First-principles data

We ran r2SCAN+D3(BJ) on NaBiS₂ (space group Cccm) and found that its ΔE vs. I41/amd order is -9.216 meV/atom.

We ran PBE on LiSbSe₂ (space group Pmmn) and found that its ΔE vs. I41/amd order is 6.049 meV/atom.